First-principles data

Within LDA, Sn2Ge2S3Se (Cm) (+1% biaxial strain in the (001) plane) is found to have an energy relative to the unstrained cell of 1.217 meV/atom and a mean in-plane stress, positive in tension of 0.921 GPa.
Within r²SCAN, lithium orthotantalate (C2/m) (under biaxial strain of -3% in the (001) plane, other dimensions fixed) is found to have an energy relative to the unstrained cell of 16.81 meV/atom and a mean in-plane stress, positive in tension of -9.742 GPa.
Within MACE-MPA-0 (machine-learned potential), Cs2Pd2PtSe4 (Fmmm) (+1.5% biaxial strain in the (010) plane, other dimensions held) is found to have an energy relative to the unstrained cell of 1.794 meV/atom and a mean in-plane stress, positive in tension of 0.608 GPa.
dicobalt nitride (Pnnm) (+0.8% biaxial strain parallel to (001)) was studied in PET-OMAD-S (machine-learned potential), where its energy relative to the unstrained cell equals 1.370 meV/atom and its mean in-plane stress, positive in tension equals 3.079 GPa.